Simulation summary

With HSE06, we obtain for the vacancy-Si pair (V_In–Si_Ga) in indium gallium zinc oxide [P2/m, #10] (Ga and Zn ordered in rows, charge -1, spin 1/2, on the In site with 6 O at a mean 2.19 Å, about C1 symmetry, nucleus: In with 6 O at 2.14 to 2.24 Å, 5.06 Å from the atom with the most spin) (remark: the isotropic part lacks core polarization) an indium-115 isotropic HFC constant of -5.12 MHz and an anisotropic ¹¹⁵In hyperfine interaction constant b (A∥ = a + 2b) of 0.26 MHz.